WCoSi4 (space group P4/mmm), neutral W interstitial, 24-atom cell, from the pure elements
functional: GGA-PBE
remark: doubtful: it includes the strain energy of another functional's geometry
E_f: 1.18 eV

rhombohedral ordered Cd0.5Hg0.5S (space group No. 160)
functional: Stillinger-Weber (force field)
volume per atom: 25.0 Å^3/atom